Within PBE0-D3(BJ)/SMD//B3LYP-D4, the aqueous cleavage of the Si-N bond of Si(NH2)3-NH2 (a cluster model of silicon nitride) by acetic acid (explicit solvation by 3 further H2O, 1 mol dm⁻³ etchant, associative mechanism as an alternative to the lowest route found) (remark: this method missed its lab check; ωB97M-V's Si-N barriers are far below those from measured etch rates) is found to have a Gibbs free energy of activation ΔG‡ at 25 °C for the greatest climb from the reactants or any previously reached minimum of 24.2 kJ/mol.
Within r2SCAN+rVV10, NF3 on O-capped TiN(111), one full O layer on the next layer's N sites (intact molecule, surface coverage 1.08 nm^-2) (remark: an idealized termination; at best metastable, as a reacted form is lower in r2SCAN+rVV10) is found to have a surface deformation energy of 0.00 eV, a ΔE_def of the adsorbate of 0.00 eV, an adsorbate-surface interaction energy relative to the deformed fragments of -0.21 eV, a non-local dispersion part of the adsorption energy of -0.16 eV, a change in vibrational zero-point energy (ZPE) due to adsorption of 0.01 eV and a highest harmonic wavenumber of the adsorbate of 1044 cm^-1.
Within HSE06-D3(BJ)//r2SCAN+rVV10, the reaction CH3* + H* → CH4(g) (recombinative desorption) at two bonded surface atoms (Ga-CH3 and N-H) on otherwise clean GaN(10-10) (1.32 nm² cell) (remark: not checked against measurements) is found to have a ΔE_rxn (separated products) of 1.75 eV, a ΔE(ads. products), pre-desorption reaction energy of 1.45 eV and a ΔE_des of the gaseous product of 0.30 eV.
Within scalar-relativistic r2SCAN, the isolated neutral F–Nb diatomic system (lowest-energy spin-unrestricted solution found) is found to have a ⟨S^2⟩ at 0.2 Å separation of 0.00, a ⟨S^2⟩ at 0.25 Å separation of 0.00, a ⟨S^2⟩ at 0.3 Å separation of 0.00, a ⟨S^2⟩ at 0.35 Å separation of 0.00, a ⟨S^2⟩ at 0.4 Å separation of 0.00 and a ⟨S^2⟩ at 0.45 Å separation of 0.00.
Al-site Pd in 2H-AlN (most stable configuration of each charge state) was studied in hybrid DFT (HSE06) (remark: not checked against measurements), where its V_rel (q = +1, E_F = VBM) equals 5.2 Å^3, its relaxation volume of the defect with charge +1, electron chemical potential at the CBM equals 12.2 Å^3, its gradient of formation energy against tensile biaxial strain, (001) plane, charge +1, p-type limit (E_F at VBM) equals -99 meV/% and its strain derivative of the defect formation energy under uniaxial tension along [100], charge state +1, Fermi level at the VBM equals -35 meV/%.
Within DFT (r2SCAN), monoclinic P21/c ZrO2 with 3.12% cation-site Sr doping and 1.56% of O sites vacant for charge compensation (stress-free, Zr31SrO63 SQS supercell, one configuration) (remark: not checked against measurements) is found to have a shortest lattice parameter of the pseudocubic cell of 5.164 Å, an intermediate edge length of the pseudocubic cell of 5.239 Å and a longest edge of the pseudocubic cell of 5.341 Å.
Within DFT (r2SCAN), O-site Cl in ζ-Nb2O5 (Wyckoff position 8f, coordinated by 2 Nb at 1.94 Å on average) is found to have a number of unpaired spins in charge state +1 of 0.0 and a number of unpaired spins in charge state 0 of 1.
benzene adsorbed on bare CoSi2(111), ending in a Si-Co-Si trilayer (intact molecule, surface coverage 0.91 nm^-2) was studied in r2SCAN+rVV10, where its surface deformation energy equals 1.09 eV, its ΔE_def of the adsorbate equals 3.67 eV, its adsorbate-surface interaction energy relative to the deformed fragments equals -5.81 eV and its non-local dispersion part of the adsorption energy equals -0.63 eV.
Within LAK on r2SCAN geometries, an O atom (bonded to 2 In and 2 Zn; 3.62 Å from the defect) at interstitial H (charge -1; as a hydroxyl; nearest metals Zn at 2.6 Å, In at 2.8 Å, In at 2.8 Å, Zn at 2.9 Å and Zn at 3.1 Å) in low-density amorphous InGaZnO4 (4.75 g/cm³) (remark: such values missed their lab check; a learned potential made the glass; it may ionize in a larger cell; metals trap two of the electrons, and in HSE06 such forms are almost never as stable as charge +1) is found to have a ¹⁷O C_Q of 3.30 MHz.
SiH2Cl adspecies on the Si-terminated (011) surface of IrSi (cell axes b < a < c) was studied in r2SCAN+rVV10//rev-vdW-DF2 (remark: the same calculation in rev-vdW-DF2 missed its lab check), where its formation energy (gas-phase references: SiH4, HCl, H2) equals -2.70 eV.
Within HSE06 on r2SCAN geometries, an O atom (bonded to 2 In and 2 Zn; 3.21 Å from the defect) (the higher in coupling of 2 such) at an O vacancy holding one H (charge -1; as H on metal; the missing O was bonded to 4 In; nearest metals In at 1.9 Å, In at 2.2 Å, In at 2.3 Å, In at 2.7 Å and Zn at 2.9 Å) in amorphous In-Zn oxide (In:Zn = 1:2) (remark: such values missed their lab check; a learned potential made the glass; it may ionize in a larger cell; metals trap two of the electrons, and in HSE06 such forms are almost never as stable as charge +1) is found to have a ¹⁷O C_Q of 3.42 MHz.
Within DFT (r2SCAN), an O atom (neighbours Ga at 1.83 Å (which has 5 O), Ga at 1.90 Å (3 O), Ga at 1.92 Å (5 O); 2.64 Å from the defect) at an O vacancy holding one H (charge -1; as H on metal; the missing O was bonded to 1 In and 2 Ga; nearest metals Ga at 1.4 Å, In at 1.9 Å, Ga at 2.1 Å, In at 3.4 Å and Ga at 3.5 Å) in amorphous indium gallium zinc oxide with an atomic ratio of In:Ga:Zn = 1:4:1 (remark: not checked against measurements; a learned potential made the glass; metals trap two of the electrons, and in HSE06 such forms are almost never as stable as charge +1; without the cell's charged background, about 0.2 eV higher per unit of positive charge; with the core hole its sign may differ) is found to have an initial-state O 1s core-level shift (CLS) from the mean O binding energy in the defect-free film of -0.47 eV and an initial-state ΔBE(O 1s) vs. the same atom without the defect of -0.58 eV.
Within DFT (r2SCAN), interstitial P in zinc-blende GeSi (F-43m) is found to have a Bader charge on P for defect charge state q = +1 of -0.90 e, a Bader charge on P for defect charge state q = 0 of -0.93 e and a Bader charge on P for defect charge state q = -1 of -1.24 e.
Within r2SCAN+rVV10, lone titanium atom on a free-standing one-layer 1T-ZrS2 membrane with one missing S atom in the top face (remark: this method missed its lab check; a lower state that displaces an atom of the sheet isn't counted; a site away from the opening is lower) is found to have a binding energy at the most stable site, relative to the free atom (positive = bound) of 4.77 eV, a formation energy at the most stable site, referenced to bulk Ti of 0.10 eV and an energy at the most stable site relative to an adatom on the pristine sheet of -0.18 eV.
Within DFT (LDA), cubic zinc-blende GaN with 12.5% of the cations substituted by Ca and 12.5% by Si (stress-free, Ga36Ca6Si6N48 SQS supercell, one configuration) (remark: not checked against measurements) is found to have a ΔE vs. wurtzite (B4) of -6.5 meV per formula unit.
Within HSE06 on r2SCAN geometries, an O atom (bonded to 3 In at 2.05 to 2.13 Å) in amorphous indium gallium oxide with an atomic In:Ga ratio of 3:1 (quenched, defect-free, sample ID 3) (remark: such values missed their lab check; a learned potential made the glass) is found to have a ¹⁷O C_Q of 5.89 MHz.